DFT results

formula	space group	case	method	remark	result
monoclinic ordered In0.5Ga0.375Al0.125As	Pm	neutral Ga antisite on the As site (site 2 of 8), 32-atom cell, chemical potentials of the pure elements	DFT (PBEsol)	doubtful	formation enthalpy 1.73 eV
trigonal F6Mn2Sr	P-31m	(10-11) surface, film thickness 14.0 Å	DFT (PBEsol)	-	magnetic moment 1.11 μB/atom
CrB-type GaLa	-	(100) surface, film thickness 6.7 Å	MS-PBEl	-	work function φ 3.02 eV
ScFe12	Immm	-	r2SCAN+rVV10	-	near-Fermi-level density of states (DOS, window half-width ≈ 0.4 eV) 0.624 states/eV per atom; degree of spin polarisation around E_F -46.83 %; largest local spin magnetic moment μ_spin 2.900 Bohr magnetons
monoclinic HfSe3TeV	Cm	-	HSE06+D3(BJ)	doubtful: it includes the strain energy of another functional's geometry	formation energy -1.01 eV/atom
monoclinic C3La2MoW	Cm	substitutional B on the C site (next to 1 Mo and 1 W), B doping level: 6.67%	PBEsol+DMFT	-	largest local d moment surviving at long times in the paramagnet 0.096 Bohr magnetons; max. instantaneous d moment 1.739 Bohr magnetons
triclinic ordered Ba2SiTe2.5S1.5	P1	-	PET-OMat-S (machine-learned potential)	-	incompressibility 22 GPa
SrIr2Si2	-	(100) film, about 8 Å thick (on the ordered crystal's own axes)	HISS	-	near-Fermi-level density of states (DOS, window half-width ≈ 0.2 eV) 0.420 states/eV per atom